Computed values

r²SCAN gives YbPd2Si2 (I4/mmm, No. 139) a density of 8.660 g/cm³, a mean distance to the nearest neighbour of 2.541 Å, a lattice constant a of 4.134 Å, a lattice constant c of 9.918 Å and a mean distance from the Pd site to its 4 nearest neighbours of 2.450 Å. Experimentally, it has a = 4.099 Å (ThCr2Si2 type).

HSE06 gives Cs4Cd2SeS3 (Cm, No. 8) a highest zone-centre vibration of the computed cell of 264.9 cm⁻¹ and an energy of mixing from Cs2CdS2 and Cs2CdSe2 in the Ibam structure of 1.580 meV/atom.